Calculated properties

According to one-shot HSE06 on r2SCAN+rVV10 orbitals and geometries, a free-standing (111) film of 6 cation layers cut from cubic (fluorite, Fm-3m) CeO2 (bare) (remark: not checked against measurements) has a surface energy γ (mean of both faces) of 0.80 J m⁻² and an energy relative to the bulk cubic (fluorite, Fm-3m) phase of 213.2 meV per cation.